First-principles data

Ba4AuBi2As2 [C2/m] by r²SCAN+rVV10 -> modulus of the gold nuclear quadrupole coupling e²Qq/h 845 MHz, position of the highest-frequency peak in the gold NQR spectrum 423 MHz